Simulation summary

Task: estimate the transition-state theory on r2SCAN+rVV10 (no better than guessing on published processes) result for the initial uptake of bis(ethylbenzene)molybdenum after the inhibitor butanal (100 Pa; a full layer wherever it stays) on bare TiN(100) vs. amorphous Al₂O₃ (7.2 OH nm⁻²) (under 10 Pa of precursor) (remark: this method missed its lab check on sticking probabilities; first steps on ideal surfaces, not a film's selectivity; one patch of a glass that a learned potential made; the limits are for a further step that takes 1 s or no time; the slab has a lower form; this approach missed its lab check on selectivity; uptake on Al2O3 is rough; uptake on TiN(100) is rough).
Answer: lower limit of log10 of the uptake rate on TiN(100) over that on Al₂O₃ at 250 °C -35.6, lower limit of log10 of the uptake rate on TiN(100) over that on Al₂O₃ at 350 °C -29.8, upper limit of the base-10 logarithm of the uptake rate on TiN(100) relative to Al₂O₃ at 250 °C -32.9 and upper limit of the base-10 logarithm of the uptake rate on TiN(100) relative to Al₂O₃ at 350 °C -25.3